Simulation summary

* ordered RuRh2In2.5Ga0.5 in I4mm, tetragonal, +1% uniaxial deformation along [110]: DFT-r2SCAN unit-cell parameter a 4.506 Å, unit cell dimension c 18.91 Å, crystal density 10.88 g/cm3, average distance from each atom to its closest neighbor 2.719 Å, d_min(Ga–first shell) 2.650 Å, maximum distance from Ga to its first-shell neighbors 3.210 Å
* ordered ZnSe0.5Te0.5 in P3m1, trigonal: DFT-HSE06 theoretical lowest direct band-gap energy E_dir 1.480 eV, reciprocal of the direction-averaged inverse hole effective mass 0.288 m_e [experimental value: ZnSe0.5Te0.5 (alloy, F-43m): band gap = 2.3 eV]
* LiHSe in R3m: DFT-PBEsol crystal density 3.159 g/cm3, average distance from each atom to its closest neighbor 1.826 Å, unit-cell parameter a 4.232 Å, unit cell dimension c 8.838 Å, ⟨d⟩ from the Li site to its 3 NNs 2.486 Å
* rhombohedral germanium(II) telluride, under +2.25% shear between [0001] and [1-100]: HISS+SOC (remark: doubtful: the differences between the cells may be largely numerical noise or rounding; without LO-TO splitting) maximum zone-center phonon frequency (no LO-TO splitting) 172 cm-1 [experimental value: unstrained GeTe (rhombohedral, R3m): highest zone-centre phonon = 140 cm⁻¹ (A1 mode, Raman)]
* Ag3AlIn2Te6 in C2, monoclinic: DFT-HSE06 m_e* 0.10 m_e
* ordered K0.5Li0.5MgBi in P4mm, tetragonal: PET-OMat-S (machine-learned potential) frequency of the lowest Γ-point optical mode (negative values denote imaginary frequencies) 44.99 cm-1
* Au2Pd2Zn in I4/mmm, tetragonal: DFT-HSE06 (remark: without LO-TO splitting) maximum zone-center phonon frequency (no LO-TO splitting) 211 cm-1
* O6PbRuSc2 in R3, rhombohedral, (0001)-plane biaxial strain: +2%: DFT-PBEsol near-Fermi-level density of states (DOS, window half-width ≈ 0.2 eV) 0.470 states/eV per atom, spin polarization P close to the Fermi level -98.90 %, maximum site-projected spin moment 1.165 μB, strain energy 7.455 meV atom⁻¹, average in-plane stress (tensile positive) 4.853 GPa
* rock-salt lead monoselenide: DFT-r2SCAN unit-cell parameter a 6.178 Å, crystal density 8.062 g/cm3, average distance from each atom to its closest neighbor 3.089 Å, average distance from Pb to its 6 nearest neighbors 3.089 Å [experimental value: a = 6.12 Å (cubic, 298 K), density = 8.15 g/cm³ (300 K)]
* Ga3AlPN3 in Pm, +0.8% uniaxial strain along [100]: HISS volume per atom 12.9 Å3/atom
* MnTa4 in I4/m, tetragonal: RPA@r²SCAN formation energy per atom -0.06 eV per atom
* Mg2Pb2S5Sn in R3m, rhombohedral, -1.2% uniaxial deformation along [0001]: r²SCAN+rVV10+SOC strain energy 0.806 meV atom⁻¹, uniaxial stress (+ tensile, − compressive) -0.950 GPa
* GaAlP2 in P2/m: PET-OMAD-S (machine-learned potential) volume per atom 20.6 Å3/atom
* BrGeSr in R-3m, rhombohedral: PET-MAD-S 1.6 (machine-learned potential) volume per atom 30.9 Å3/atom
* Al5As2BiP2 in R3m, rhombohedral: DFT-PBEsol near-Fermi-level density of states (DOS, window half-width ≈ 0.2 eV) 0.089 states/eV per atom
* Ga8P7As in F-43m: r²SCAN+D4 formation energy per atom -0.51 eV per atom
* D03 AlCu3, (111)-plane biaxial strain: -1%: PET-OMat-S (machine-learned potential) volume per atom 12.2 Å3/atom
* magnesium carbodiimide in P63/mmc, hexagonal: DFT-PBEsol G_VRH 25.24 GPa, aggregate Young's modulus Y (VRH) 70.05 GPa, elastic constant C11 149.5 GPa, elastic constant C12 46.37 GPa, elastic constant C13 60.89 GPa
* Bi2AsSe2 in C2/m: DFT-PBEsol Debye temperature Θ_D from the average sound velocity 176.1 K
* CaCd2Se4Zn in R3m, rhombohedral: DFT-HSE06 (remark: without LO-TO splitting) maximum zone-center phonon frequency (no LO-TO splitting) 255 cm-1
* FeInLa2O6 in R-3, rhombohedral: DFT-PBEsol (remark: not the ground state) formation energy per atom -2.45 eV per atom
* CuMgZr in P4/nmm, tetragonal, constrained to the MgZrAg lattice: r²SCAN+SOC theoretical VBM–CBM gap 0.00 eV
* V2CO in I41/amd: DFT-r2SCAN crystal density 5.897 g/cm3, average distance from each atom to its closest neighbor 1.980 Å, unit-cell parameter a 4.119 Å, unit cell dimension c 8.623 Å, ⟨d⟩ from the V site to its 6 NNs 2.098 Å
* CoFe2Ni2Pt in P4mm, tetragonal, (110)-plane biaxial strain: -0.8%: HISS (remark: doubtful: it relaxed to a cell whose proportions differ from the given one's by over 8%) theoretical VBM–CBM gap 0.00 eV